Relaxed structures from a DFT study of interstitial H near the interface of HfO2 on Ge(001)

They can include metastable forms and reference structures, such as a clean host or a free molecule. Learned potentials proposed many of the starting structures, and made any amorphous part.

A periodic cell (Ge176H9Hf74O172, charge +1), relaxed in HSE06:
431
Lattice="11.3521 11.3521 0 -11.3521 11.3521 0 -0.0988 -0.4446 27.7928" pbc="T T T"
Ge -0.269 8.831 0.419
Ge 0.304 2.349 0.488
Ge -3.133 5.515 0.536
Ge -5.411 7.948 0.502
Ge 5.83 7.958 0.513
Ge 0.401 13.84 0.52
Ge -0.259 20.102 0.461
Ge 8.775 11.253 0.627
Ge 2.679 11.423 0.623
Ge -3.247 16.883 0.578
Ge 3.279 4.966 0.672
Ge -8.717 11.34 0.658
Ge -2.585 11.326 0.7
Ge -6.257 14.577 0.68
Ge 5.146 14.606 0.666
Ge 3.345 16.358 0.663
Ge -1.492 7.044 1.658
Ge -4.245 9.793 1.746
Ge 7.082 9.775 1.71
Ge -1.544 18.371 1.692
Ge 1.424 4.036 1.914
Ge 4.178 6.885 1.941
Ge -7.163 12.701 1.935
Ge 4.229 12.746 1.935
Ge 4.257 18.252 1.937
Ge 1.294 9.928 1.964
Ge 1.508 15.462 1.976
Ge 1.286 21.208 2.015
Ge -1.313 1.348 2.068
Ge -1.248 12.763 2.07
Ge -4.448 15.447 2.079
Ge 6.954 15.489 2.052
Ge -0.048 5.601 3.141
Ge -5.68 11.228 3.21
Ge 5.681 11.227 3.196
Ge -0.057 16.96 3.163
Ge -2.831 8.411 3.251
Ge 2.764 8.421 3.254
Ge 8.491 14.101 3.347
Ge 2.804 19.747 3.269
Ge -2.88 19.763 3.257
Ge -8.588 14.015 3.44
Ge -2.851 14.108 3.36
Ge 5.605 5.606 3.477
Ge 0.019 11.275 3.519
Ge 2.817 14.035 3.465
Ge 5.657 16.961 3.479
Ge -0.012 22.601 3.521
Ge -1.436 4.231 4.692
Ge 1.357 6.978 4.654
Ge -7.107 9.838 4.678
Ge 4.235 9.842 4.661
Ge -4.264 12.614 4.696
Ge 7.083 12.619 4.692
Ge -1.434 15.586 4.711
Ge 1.374 18.322 4.66
Ge 4.185 4.132 4.802
Ge -4.242 7.059 4.771
Ge 7.069 7.051 4.77
Ge -1.465 9.808 4.763
Ge 9.855 9.799 4.768
Ge 4.233 15.499 4.814
Ge -9.951 12.663 4.902
Ge 1.432 12.675 4.905
Ge 2.768 5.6 6.137
Ge -0.02 8.382 6.134
Ge -5.677 14.062 6.127
Ge 5.692 14.059 6.141
Ge 2.785 16.939 6.133
Ge -0.021 19.74 6.113
Ge -0.043 2.808 6.181
Ge -2.83 5.625 6.167
Ge -5.691 8.461 6.151
Ge 5.633 8.464 6.156
Ge -8.482 11.229 6.2
Ge -2.866 11.247 6.156
Ge 2.88 11.225 6.209
Ge 8.47 11.257 6.163
Ge -0.032 14.149 6.178
Ge -2.849 16.984 6.159
Ge -4.26 4.164 7.541
Ge -7.141 7.018 7.525
Ge 4.191 7.023 7.546
Ge -4.273 15.518 7.531
Ge 1.392 21.157 7.539
Ge -1.466 1.354 7.564
Ge 1.387 4.219 7.598
Ge -1.42 7.018 7.615
Ge 1.403 9.797 7.557
Ge -4.264 9.857 7.582
Ge 7.063 9.87 7.583
Ge -7.067 12.679 7.594
Ge -1.454 12.693 7.557
Ge 4.295 12.677 7.601
Ge 1.41 15.549 7.583
Ge -1.42 18.378 7.583
Ge -0.019 -0.093 8.936
Ge -5.718 5.586 8.928
Ge 5.637 5.596 8.931
Ge -0.021 11.244 8.945
Ge -2.841 2.798 8.999
Ge 2.845 2.79 8.965
Ge -0.01 5.616 9.048
Ge -8.555 8.407 8.968
Ge 2.791 8.409 9.02
Ge -2.834 8.468 9.016
Ge 8.528 8.487 8.98
Ge -5.649 11.265 9.001
Ge 5.691 11.27 9.033
Ge -2.837 14.144 8.971
Ge 2.852 14.123 8.973
Ge -0.002 16.959 8.981
Ge 1.402 1.345 10.306
Ge -4.304 7.015 10.325
Ge 7.078 7.037 10.295
Ge -7.116 9.833 10.328
Ge 1.408 12.676 10.311
Ge -1.407 4.188 10.448
Ge 4.234 4.222 10.424
Ge 4.231 9.843 10.384
Ge -4.226 12.712 10.378
Ge 7.125 12.713 10.408
Ge -1.38 15.538 10.387
Ge 4.238 15.566 10.424
Ge 1.376 18.373 10.416
Ge 1.361 7.045 10.502
Ge -1.401 9.877 10.474
Ge 9.951 9.89 10.453
Ge -5.762 8.374 11.741
Ge 5.668 8.407 11.745
Ge -8.507 11.301 11.678
Ge 2.797 11.286 11.747
Ge -2.798 17.054 11.693
Ge 0.034 2.702 11.808
Ge -2.855 5.689 11.769
Ge -5.647 14.122 11.766
Ge 0.041 14.063 11.768
Ge 5.688 14.118 11.793
Ge 2.778 5.61 11.889
Ge -2.788 11.377 11.854
Ge 8.592 11.39 11.873
Ge 2.738 16.94 11.85
Ge 0.027 19.808 11.89
Ge -0.013 8.484 11.999
Ge -4.351 9.923 13.018
Ge -4.067 15.48 13.044
Ge -4.105 4.097 13.138
Ge 7.061 9.947 13.077
Ge -7.127 12.718 13.113
Ge 4.185 12.735 13.137
Ge -7.198 6.986 13.249
Ge 4.239 7.036 13.235
Ge -9.84 9.933 13.182
Ge 1.339 4.167 13.281
Ge 1.479 9.96 13.341
Ge -1.335 12.76 13.335
Ge 1.331 15.512 13.273
Ge -1.411 18.37 13.292
Ge -1.304 1.369 13.411
Ge -1.511 7.045 13.38
Ge -5.52 5.613 14.338
Ge -5.39 17.038 14.272
Ge -5.866 11.15 14.449
Ge 5.518 11.218 14.45
Ge -0.54 5.116 14.512
Ge 8.27 8.399 14.496
Ge -2.281 14.683 14.532
Ge -0.541 16.455 14.506
Ge 2.67 2.535 14.583
Ge -2.26 3.32 14.589
Ge -3.313 8.386 14.552
Ge -8.233 8.769 14.616
Ge 3.245 8.819 14.615
Ge 2.664 13.939 14.647
O -4.671 7.184 14.696
O 6.885 7.226 14.682
Ge -11.015 11.386 14.748
Ge 0.276 11.574 14.802
O 4.371 10.098 15.249
O -7.021 10.007 15.255
O -9.708 12.556 15.325
O 1.515 12.759 15.461
H -5.062 11.836 15.563
H 6.314 11.919 15.56
H -0.093 5.383 15.947
H -0.079 16.711 15.925
O -5.367 16.569 15.976
O -0.274 21.791 16.04
O -7.919 14.193 16.12
O 3.54 14.174 16.133
O 5.791 16.593 16.075
O 2.692 8.371 16.163
O 8.134 8.811 16.224
O -3.835 8.952 16.157
O -0.485 11.038 16.249
O -2.792 14.396 16.191
O 2.466 19.831 16.197
O -2.711 3.117 16.288
O 2.986 16.937 16.331
O 3.137 5.633 16.413
O -2.972 6.06 16.674
O -2.796 17.287 16.707
Hf 6.699 7.11 16.823
Hf -4.873 7.198 16.881
O -0.038 19.148 17.029
O 5.182 8.216 17.093
H 0.174 2.509 17.195
O -6.568 8.013 17.331
O 0.109 1.581 17.446
O 2.128 10.66 17.406
O -7.084 11.997 17.367
Hf -3.896 15.542 17.436
Hf 1.869 18.2 17.414
Hf -3.861 4.301 17.483
Hf 2.093 6.981 17.525
O 0.429 8.095 17.498
O -1.684 8.908 17.543
O -9.312 10.734 17.544
O 4.363 11.945 17.491
O 8.073 11.91 17.461
O -5.64 14.401 17.479
O 5.781 14.444 17.538
Hf 3.976 15.72 17.547
Hf 3.959 4.335 17.589
Hf -7.359 9.836 17.588
O -3.267 11.883 17.56
Hf 2.474 12.642 17.648
Hf -8.932 12.708 17.558
Hf 4.085 9.761 17.765
O 0.263 5.733 17.873
Hf 0.168 10.029 17.945
O -5.356 10.368 17.933
O 0.305 16.936 17.939
Hf 0.328 20.979 17.87
Hf -1.446 6.964 18
Hf -5.174 12.502 18.021
O 2.087 3.329 18.09
Hf -3.323 9.879 18.099
Hf 8.119 9.866 18.051
Hf 6.234 12.539 18.074
O 2.179 14.644 18.127
O 6.212 10.368 18.164
Hf -1.465 17.996 18.226
O 5.855 5.681 18.34
O -5.438 5.654 18.432
Hf -1.705 1.51 18.454
O 7.752 7.739 18.525
O 9.996 10.796 18.498
O -3.777 7.809 18.551
O 0.422 12.406 18.568
Hf -1.707 12.864 18.623
O 2.885 8.329 18.815
O 1.903 19.714 18.841
O 2.792 5.594 18.942
O -3.451 14.064 18.914
O 7.969 14.052 18.945
O -0.955 14.762 18.92
O 2.864 17.026 18.868
O -0.926 3.438 18.953
O -2.882 5.315 19
O -3.053 16.578 18.976
O -1.534 10.803 19.128
Hf 0.84 4.373 19.25
O -1.153 19.818 19.15
Hf 0.847 15.539 19.303
O -7.42 9.941 19.628
O -8.714 12.543 19.685
O 2.88 12.492 19.743
O 1.017 10.112 19.826
O 4.26 10.136 19.802
O -1.144 7.145 19.929
O -5.738 12.277 19.902
O -7.15 15.078 19.881
O 4.233 15.054 19.895
Hf -4.544 17.825 19.927
Hf -4.511 6.503 19.966
O -10.699 10.41 19.992
O 5.924 12.349 20.012
O 8.031 10.164 20.092
O -3.826 10.294 20.084
O -1.088 17.233 20.18
Hf -2.37 3.923 20.422
O -1.215 1.265 20.492
Hf -2.333 15.335 20.476
O -5.411 8.185 20.596
O 6.064 8.206 20.583
Hf 9.974 9.844 20.631
Hf 1.047 12.08 20.585
Hf -8.978 9.09 20.734
Hf 2.679 9.151 20.725
O -1.683 12.936 20.654
O 1.122 3.027 20.776
Hf -5.735 10.261 20.775
O 1.092 14.099 20.847
Hf 3.426 16.761 20.825
Hf 3.368 5.423 20.881
Hf 6.062 10.305 20.881
Hf -7.05 13.413 20.904
Hf 4.427 13.377 20.915
Hf 1.111 0.975 21.035
O 1.217 5.643 20.956
O 1.289 16.666 20.989
Hf -2.165 10.711 21.156
O -3.591 5.3 21.305
O -3.543 16.786 21.339
O 3.28 18.695 21.327
O 5.342 5.761 21.438
O 3.374 7.338 21.384
O -0.921 4.689 21.538
O -6.007 5.805 21.489
Hf -0.411 6.899 21.715
O -1.968 8.922 21.943
O -1.92 19.634 21.876
O 2.047 10.876 21.997
O -0.942 15.322 22.004
Hf -0.481 17.92 21.971
O 0.723 19.62 21.959
O -3.08 2.96 22.125
O 0.901 8.399 22.081
O -7.29 9.524 22.095
O -9.483 10.728 22.137
O -3.402 14.448 22.118
O 4.184 9.53 22.194
O -0.418 11.337 22.156
O 10.644 10.84 22.339
O -8.447 12.992 22.275
Hf -6.273 7.724 22.424
Hf 5.15 7.753 22.427
O 7.926 11.474 22.396
O -6.112 11.72 22.358
O 5.339 11.704 22.392
O 2.792 4.418 22.536
O -3.186 11.714 22.544
Hf 9.419 12.654 22.482
O 3.184 13.169 22.515
O 5.411 14.438 22.484
O -6.234 14.499 22.541
Hf 0.734 4.045 22.551
Hf 1.064 15.193 22.616
O 3.092 15.762 22.556
Hf -4.569 4.47 22.843
O 6.701 9.235 22.794
O -4.734 9.332 22.758
Hf -4.699 15.863 22.753
O 0.224 1.952 22.877
Hf -1.756 13.388 22.871
O -1.88 6.688 23.106
O -4.564 6.743 23.347
Hf 0.563 9.93 23.337
O 6.703 6.683 23.383
Hf -7.893 11.219 23.427
Hf 3.578 11.252 23.373
O 0.264 13.504 23.536
O 0.691 17.049 23.498
O -1.859 17.703 23.471
Hf 0.539 21.021 23.497
Hf -3.024 8.332 23.608
O 0.381 5.804 23.652
Hf 8.346 8.156 23.677
Hf -4.731 11.192 23.909
Hf 6.675 11.197 23.993
Hf -7.749 14.604 23.971
Hf 3.909 14.569 23.954
O 4.554 7.5 24.348
O -8.951 9.665 24.311
O 2.356 9.844 24.309
O -6.706 7.468 24.388
O -1.046 9.141 24.395
O -1.142 3.556 24.502
O -2.001 14.771 24.494
O -1.06 20.274 24.503
O 1.594 3.673 24.568
O -3.492 4.468 24.595
O 9.633 12.422 24.558
O 5.264 16.04 24.593
O -6.496 10.472 24.738
O -2.035 12.367 24.696
O -8.614 12.761 24.743
O 1.938 15.045 24.658
O -4.178 15.954 24.734
O 4.612 4.732 24.813
Hf -1.651 5.577 24.756
O 4.916 10.466 24.764
O 7.043 13.006 24.835
Hf 0.598 1.824 24.915
O 8.026 9.93 24.87
O -3.42 9.96 24.928
O 3.144 12.775 24.935
O -4.689 12.947 24.948
O -11.03 11.117 25.019
O 0.29 11.252 25.095
Hf -2.155 16.718 25.179
Hf 5.958 6.282 25.303
Hf -5.13 6.386 25.295
Hf 1.145 13.087 25.301
O -3.124 7.034 25.362
Hf -2.714 2.657 25.541
Hf 1.433 5.727 25.491
Hf 1.385 17.005 25.462
O -3.356 18.381 25.495
Hf -7.723 8.785 25.64
Hf 3.609 8.869 25.594
Hf -1.614 10.642 25.604
Hf 9.759 10.607 25.61
O 2.173 18.768 25.742
O 2.176 7.49 25.774
Hf -3.117 13.688 25.796
O -0.429 17.021 26.14
O -0.345 5.863 26.233
O -0.421 2.228 26.663
O -6.039 7.829 26.657
O 5.167 7.803 26.678
O -0.169 13.844 26.686
O 2.515 4.806 26.898
H 0.339 8.076 26.906
O 8.586 11.771 26.945
O 2.621 16.219 26.88
H 5.501 13.781 27.042
O -2.83 15.461 26.989
H 0.378 19.255 26.989
O -2.726 3.956 27.094
O -2.844 11.93 27.057
H -5.869 13.762 27.06
O -8.055 9.86 27.291
O 3.321 9.943 27.26
O -4.565 6.076 27.563
O 9.914 9.665 27.58
O -1.49 9.766 27.587
O 1.547 12.243 27.598
O -4.717 17.398 27.645
O -9.921 12.087 27.7

A periodic cell (Ge176H9Hf74O172, net moment 1 μB), relaxed in HSE06:
431
Lattice="11.3521 11.3521 0 -11.3521 11.3521 0 -0.0988 -0.4446 27.7928" pbc="T T T"
Ge 0.347 2.415 0.49
Ge -3.17 5.519 0.538
Ge -5.457 7.94 0.525
Ge 5.841 7.975 0.512
Ge -0.255 8.766 0.456
Ge 0.353 13.806 0.487
Ge -0.266 20.107 0.479
Ge 3.289 5 0.626
Ge -8.694 11.394 0.631
Ge 2.658 11.43 0.606
Ge -3.23 16.888 0.557
Ge -2.551 11.263 0.698
Ge 8.783 11.273 0.708
Ge -6.257 14.592 0.655
Ge 5.125 14.592 0.674
Ge 3.321 16.343 0.673
Ge -1.522 7.024 1.688
Ge -4.257 9.777 1.736
Ge 7.075 9.784 1.736
Ge -1.546 18.37 1.7
Ge 1.459 4.077 1.926
Ge 4.191 6.891 1.934
Ge -7.154 12.73 1.939
Ge 4.204 12.734 1.94
Ge 1.468 15.438 1.948
Ge 1.3 9.914 1.964
Ge 6.954 15.452 2.048
Ge 4.225 18.242 1.952
Ge 1.304 21.239 1.986
Ge -1.262 1.374 2.089
Ge -1.256 12.733 2.073
Ge -4.441 15.449 2.052
Ge -0.059 5.596 3.153
Ge -5.682 11.227 3.198
Ge 5.662 11.23 3.207
Ge -0.063 16.949 3.16
Ge -2.858 8.404 3.263
Ge 2.771 8.416 3.254
Ge -2.859 14.095 3.344
Ge -2.876 19.763 3.266
Ge 2.788 19.754 3.269
Ge -8.577 14.03 3.448
Ge 8.499 14.094 3.363
Ge 5.616 5.602 3.464
Ge 0.015 11.257 3.524
Ge 2.782 14.027 3.455
Ge 5.649 16.946 3.47
Ge 0.014 22.597 3.532
Ge 1.353 6.978 4.65
Ge -1.437 4.227 4.708
Ge -7.11 9.838 4.673
Ge 4.23 9.837 4.668
Ge -4.27 12.608 4.689
Ge 7.076 12.612 4.698
Ge -1.443 15.571 4.701
Ge 1.359 18.322 4.658
Ge 4.198 4.139 4.804
Ge -4.262 7.047 4.777
Ge 7.072 7.045 4.771
Ge -1.48 9.797 4.765
Ge 4.213 15.487 4.803
Ge -1.489 21.148 4.772
Ge -9.936 12.668 4.911
Ge 1.419 12.666 4.91
Ge 2.76 5.594 6.128
Ge -0.025 8.38 6.131
Ge -5.675 14.053 6.125
Ge 5.676 14.056 6.14
Ge 2.775 16.937 6.13
Ge -0.027 19.724 6.128
Ge -0.048 2.797 6.187
Ge -2.841 5.623 6.173
Ge -5.708 8.455 6.158
Ge 5.631 8.458 6.152
Ge -8.476 11.222 6.206
Ge -2.886 11.234 6.157
Ge 2.872 11.222 6.208
Ge 8.464 11.244 6.163
Ge -0.045 14.144 6.182
Ge -2.85 16.967 6.156
Ge -4.274 4.161 7.541
Ge -7.157 7.012 7.534
Ge 4.183 7.016 7.528
Ge -4.274 15.505 7.53
Ge 1.393 21.147 7.543
Ge -1.475 1.339 7.561
Ge 1.387 4.209 7.596
Ge -1.423 7.017 7.61
Ge 1.4 9.794 7.553
Ge -4.289 9.856 7.6
Ge 7.057 9.855 7.585
Ge -7.063 12.676 7.598
Ge -1.465 12.673 7.55
Ge 4.282 12.672 7.605
Ge 1.392 15.554 7.591
Ge -1.432 18.354 7.595
Ge -0.032 -0.113 8.928
Ge -5.723 5.59 8.935
Ge 5.616 5.582 8.909
Ge -0.021 11.24 8.943
Ge -2.857 2.784 8.989
Ge 2.839 2.772 8.963
Ge -0.016 5.608 9.034
Ge -8.567 8.394 8.988
Ge 2.791 8.402 9.004
Ge -2.832 8.469 9.014
Ge 8.507 8.457 8.984
Ge -5.678 11.261 9.037
Ge 5.681 11.261 9.028
Ge -2.848 14.113 8.965
Ge 2.841 14.129 8.976
Ge -0.016 16.951 9.021
Ge 1.391 1.325 10.292
Ge -4.293 7.016 10.328
Ge 7.041 7.006 10.29
Ge 1.401 12.675 10.315
Ge -1.408 4.165 10.422
Ge 4.224 4.219 10.411
Ge -7.157 9.827 10.374
Ge 4.231 9.822 10.377
Ge 9.93 9.863 10.433
Ge -4.234 12.707 10.401
Ge 7.104 12.708 10.404
Ge -1.397 15.483 10.396
Ge 4.226 15.574 10.43
Ge 1.367 7.036 10.474
Ge -1.392 9.873 10.474
Ge 1.352 18.393 10.461
Ge -2.842 5.662 11.746
Ge -5.721 8.407 11.749
Ge -8.629 11.236 11.738
Ge 2.807 11.282 11.728
Ge -2.869 16.966 11.666
Ge -0.004 2.649 11.781
Ge 5.634 8.371 11.761
Ge 8.608 11.395 11.837
Ge 0.044 14.039 11.81
Ge -5.689 14.11 11.77
Ge 5.68 14.132 11.797
Ge 2.744 5.585 11.874
Ge -2.758 11.38 11.864
Ge 2.755 16.969 11.872
Ge 0.004 19.845 11.944
Ge 0.005 8.462 11.979
Ge 7.085 9.917 13.021
Ge -4.092 4.089 13.14
Ge -4.293 9.937 13.056
Ge -7.215 12.702 13.053
Ge 4.175 12.731 13.134
Ge -4.127 15.45 13.099
Ge 1.314 4.116 13.233
Ge -7.185 7.069 13.241
Ge -1.502 18.32 13.204
Ge -1.457 6.983 13.343
Ge 4.182 7 13.257
Ge 1.482 9.966 13.315
Ge 1.341 15.521 13.284
Ge -1.134 1.151 13.398
Ge -10.16 10.165 13.405
Ge -1.316 12.722 13.406
Ge -5.481 5.69 14.334
Ge -5.469 17.012 14.326
Ge 5.561 11.206 14.388
Ge -5.808 11.28 14.379
Ge -2.213 3.175 14.531
Ge -0.544 5.036 14.494
Ge 8.228 8.345 14.469
Ge -3.154 8.381 14.524
Ge -2.287 14.673 14.55
Ge -0.567 16.465 14.467
Ge 2.793 2.681 14.588
Ge 3.198 8.803 14.626
Ge -8.223 8.947 14.586
O -4.578 7.249 14.725
O 6.793 7.216 14.721
Ge 2.655 13.929 14.663
Ge 0.309 11.499 14.883
O -6.923 10.122 15.205
O 4.429 10.054 15.21
H -9.994 12.225 15.306
H 6.354 11.92 15.496
H -5.03 12.023 15.476
O 1.503 12.759 15.502
Ge -0.567 20.679 15.489
O -7.357 14.677 15.606
O -9.511 12.937 15.745
H -0.095 5.297 15.922
H -0.132 16.804 15.882
O -5.519 5.277 16.057
O 3.571 14.225 16.108
O -5.441 16.616 16.055
O -2.742 3.056 16.206
O 3.099 5.735 16.221
O -8.419 8.456 16.237
O 2.632 8.524 16.232
O 8.089 8.746 16.225
O -3.308 8.829 16.231
O -2.751 14.415 16.225
O -0.325 10.758 16.311
O 3.052 16.994 16.314
O 0.405 19.619 16.551
O -2.856 5.974 16.685
O -2.855 17.262 16.73
O 10.435 10.519 16.776
Hf -4.665 7.157 16.884
Hf 6.65 7.161 16.872
O 0.174 7.819 16.899
O 5.019 8.088 17.223
Hf 4.117 4.446 17.333
Hf 1.946 6.855 17.371
O -6.265 8.064 17.43
O 2.255 10.756 17.409
O 4.424 12.041 17.442
Hf 1.995 18.333 17.361
Hf -3.771 4.216 17.502
Hf -7.146 9.85 17.491
Hf 4.21 9.9 17.511
O -9.217 10.615 17.468
O -3.092 11.92 17.536
O -7.002 12.036 17.463
O -5.559 14.387 17.488
O 5.862 14.416 17.508
Hf -3.871 15.533 17.486
Hf 4.074 15.781 17.501
O 8.297 11.893 17.666
Hf 2.509 12.735 17.71
O -5.142 10.42 17.789
O 6.281 10.385 17.792
O 2.392 3.242 17.892
O 0.328 5.631 17.927
Hf 0.557 9.632 17.852
O 0.307 17.259 17.882
Hf -8.885 12.549 17.974
Hf -5.049 12.508 18.043
Hf 6.347 12.502 18.031
Hf -1.421 6.867 18.087
Hf -3.08 9.94 18.125
Hf 8.381 9.859 18.071
O 2.232 14.766 18.077
Hf -1.62 17.934 18.285
Hf 0.387 21.166 18.288
O -5.33 5.631 18.41
O 5.858 5.646 18.377
O -1.357 8.913 18.385
O 7.69 7.721 18.576
O -3.58 7.765 18.555
O 0.466 12.649 18.563
O -1.298 19.874 18.551
O 0.495 1.106 18.694
Hf -1.538 1.496 18.729
Hf -1.621 12.98 18.657
O 2.905 5.568 18.779
O 2.053 8.307 18.794
O 2.938 17.096 18.83
O -0.814 3.456 18.932
O -0.926 15.015 18.866
O 1.826 19.652 18.944
O -2.828 5.267 18.999
O -3.387 14.069 18.959
O 8.058 14.071 19.001
O -3.077 16.583 19.044
Hf 1.051 4.189 19.12
Hf 0.913 15.708 19.21
O 9.925 10.833 19.347
O -1.61 11.124 19.406
O -7.295 9.862 19.56
O 4.108 9.931 19.555
O 0.936 10.29 19.786
O 2.87 12.538 19.765
O 4.297 15.102 19.85
Hf -4.414 6.512 19.949
O -5.594 12.251 19.931
O 5.784 12.28 19.913
O -1.026 6.734 20.033
O -3.784 10.141 20.049
O 7.643 10.153 20.026
O -8.461 12.442 19.971
O -7.056 15.054 19.999
Hf -4.575 17.818 19.968
O -10.357 10.359 20.102
O -1.125 17.464 20.204
Hf -2.233 3.971 20.464
O -5.352 8.163 20.596
O 5.977 8.178 20.589
Hf 0.927 12.212 20.573
Hf -2.203 15.44 20.55
Hf 2.473 9.143 20.658
Hf 5.743 10.263 20.74
O -1.368 13.304 20.749
O -1.323 1.721 20.791
O 1.241 2.917 20.767
O 1.325 5.431 20.834
Hf 3.426 5.418 20.778
Hf -8.859 9.107 20.771
Hf -5.67 10.254 20.756
O 1.183 14.287 20.753
Hf 3.469 16.793 20.795
Hf 4.428 13.442 20.894
O 1.33 16.817 20.931
Hf 0.976 0.902 20.96
Hf -6.885 13.412 21.02
Hf 9.246 10.3 21.229
Hf -2.163 10.428 21.22
O -3.426 5.442 21.337
O 3.37 7.36 21.261
O -3.492 16.865 21.385
O 3.386 18.693 21.364
O -5.927 5.78 21.476
O 5.367 5.788 21.504
O -0.841 4.51 21.81
Hf -0.42 6.763 21.878
O -1.946 19.816 21.946
O 0.873 8.389 21.998
O -1.942 8.589 21.959
O 1.986 10.897 21.97
O -0.846 15.704 22.039
Hf -0.384 17.992 22.006
O -3.234 3.087 22.11
O -7.2 9.559 22.104
O 4.14 9.567 22.058
O -0.496 11.254 22.14
O -3.281 14.504 22.135
O 0.859 19.661 22.072
O -9.365 10.87 22.203
O 10.838 11.101 22.273
O 5.388 11.7 22.333
Hf -6.198 7.737 22.424
Hf 5.093 7.757 22.41
O -5.985 11.706 22.378
Hf 1.005 4.018 22.507
O 3.036 4.45 22.53
O 8.241 11.559 22.468
O -3.128 11.665 22.461
O -8.19 13.132 22.545
O 3.194 13.145 22.466
O 5.38 14.483 22.529
O 3.096 15.761 22.495
Hf 1.072 15.281 22.555
Hf -4.577 4.548 22.746
O 6.74 9.302 22.747
O -6.021 14.496 22.657
Hf -1.814 1.81 22.824
O -4.604 9.318 22.763
Hf -1.76 13.293 22.82
Hf -4.61 15.921 22.786
O 0.302 2.051 23.139
Hf 0.597 9.909 23.307
Hf 3.574 11.264 23.314
O -1.784 6.5 23.433
O -4.578 6.761 23.385
O 6.714 6.776 23.413
O 0.287 13.485 23.358
Hf 0.625 21.149 23.44
O 0.793 5.862 23.453
Hf -7.761 11.263 23.452
O 0.824 17.154 23.503
O -1.783 17.804 23.508
Hf 8.333 8.148 23.747
Hf -2.991 8.196 23.726
Hf 6.689 11.127 23.914
Hf -4.629 11.158 23.934
Hf -7.591 14.63 24.007
Hf 3.856 14.585 23.957
O 2.401 9.807 24.237
O 4.54 7.52 24.345
O -8.901 9.743 24.339
O -1.787 3.361 24.445
O -6.741 7.498 24.366
O -0.995 9.092 24.378
O -1.018 20.364 24.441
O -1.909 14.738 24.491
O 1.708 3.686 24.578
O 1.862 15.041 24.617
O -3.979 4.647 24.675
O 4.93 10.47 24.691
O -1.96 12.283 24.66
O 9.495 12.269 24.691
O -4.076 16.032 24.725
O -6.379 10.471 24.755
O 4.869 16.093 24.793
O 4.741 4.786 24.878
O 7.996 9.891 24.943
O 3.057 12.748 24.889
O 6.932 12.923 24.902
O -3.343 9.898 24.955
O 0.346 11.217 25.038
O -8.408 12.763 24.954
O -4.529 12.926 24.975
Hf 0.96 1.745 25.105
Hf -2.031 5.382 25.066
O -11 11.148 25.085
Hf 1.08 13.104 25.195
Hf -2.084 16.712 25.16
Hf -5.273 6.301 25.31
Hf 5.999 6.322 25.326
Hf 1.429 5.743 25.401
O -3.234 7.022 25.517
Hf 1.445 17.04 25.457
O -3.278 18.385 25.539
Hf 3.59 8.865 25.589
Hf 9.793 10.531 25.636
Hf -1.539 10.581 25.607
Hf -7.709 8.801 25.652
O 2.148 7.52 25.803
Hf -2.942 13.639 25.827
Hf 8.491 13.657 25.812
O 2.197 18.806 25.84
O -0.366 5.701 26.11
O -0.368 17.012 26.136
O -0.32 2.322 26.645
O -0.291 13.727 26.645
O -6.1 7.802 26.689
O 5.189 7.845 26.677
O 2.527 4.842 26.858
O 2.567 16.163 26.899
O -2.731 4.105 26.956
H 0.345 7.946 26.953
O -2.756 11.861 27.05
O 8.587 11.852 27.043
H -5.871 13.747 27.044
O -2.78 15.463 26.984
H 0.316 19.285 26.967
H 5.486 13.759 27.051
O 3.317 9.981 27.23
O -8.005 9.927 27.285
O -4.653 6.035 27.631
O -1.446 9.702 27.596
O 9.889 9.691 27.625
O -9.865 12.174 27.63
O 1.52 12.24 27.586
O -4.703 17.416 27.637
